Simulation summary

We ran transition-state theory on optB88-vdW//r2SCAN+rVV10 on the reaction [C6H14Si]H* + RuO4 → [C6H14Si]ORuO2(OH)* at a full inhibitor layer of butyl(dimethylamino)dimethylsilane (bound by SiMe2(nBu)(NMe2) + H* → SiC6H15* + C2H7N; 2.1 per nm²), less one molecule per cell, on a-SiO$_{2}$ with a surface OH coverage of 4.1 per nm² (1.45 nm² cell, gas at 10 Pa) (remark: not checked against measurements; one patch of a glass that a learned potential made; the slab has a lower form; with estimated vibrations) and found that its log10 of net reaction events per site per second at 150 °C, disregarding competing reactions is -5.5, its log10 of net reaction events per site per second at 250 °C, disregarding competing reactions is -4.5 and its log10 of net reaction events per site per second at 350 °C, disregarding competing reactions is -5.4.